DFT results

HSE06 at r2SCAN's lattice gives magnesium at a substitutional site complexed with oxygen at a substitutional site in cubic diamond (C) (Cs geometry, charge q = -2) a mean separation of the defect's oxygen atom from 2 neighbouring carbon atoms of 1.368 Å.